DFT results

| Compound | Case | Theory | Remark | Longest Ni-O bond length within the adsorbate [Å] | Longest C-O bond length within the adsorbate [Å] | Ni-N bond length within the adsorbate [Å] | Longest C-N bond length within the adsorbate [Å] |
|---|---|---|---|---|---|---|---|
| Ni(CH3N(CH3)CH2C(CH3)O)(dmap) adsorbed on Al/Ni-terminated NiAl(110) precovered with 4.9 Al(CH3) per nm² | 1.64 nm² cell, dmap: 1-dimethylamino-2-propoxide | rev-vdW-DF2 | close to its periodic image, so may depend on the cell's size | 1.91 | 1.48 | 2.11 | 1.48 |